Calculated properties

At the r2SCAN with a full core hole level, an O atom (of a hydroxyl; neighbours Ga at 1.89 Å (which has 4 O), Zn at 2.01 Å (5 O); H at 0.971 Å; 0.97 Å from the defect) at interstitial H (charge +1; as a hydroxyl; nearest metals Zn at 2.2 Å, Ga at 2.4 Å, In at 2.7 Å, Ga at 2.8 Å and In at 2.9 Å) in InGaZnO4 (amorphous) (remark: such values missed their lab check; a learned potential made the glass) shows a shift of the onset of the O K-edge absorption (relative to the same atom without the defect) of 1.55 eV and a shift of the centroid of the O K-edge absorption (relative to the same atom without the defect) of 0.59 eV.

According to RPBE//rev-vdW-DF2, the reaction CCO* → C2* + O* on Ru(10-15) has an activation barrier from the adsorbed reactant of 1.16 eV.

At the PBEsol on r2SCAN geometries level, the recoil ejection of H from the surface of rearranged form of α-cristobalite SiO2(101) with NH2 (1.63 nm² slab at 0 K, outermost H launched along the outward normal, 1 bond to substrate N) (remark: not checked against measurements) shows a frozen-atom removal energy (to take neutral H far away with every atom frozen) of 5.43 eV.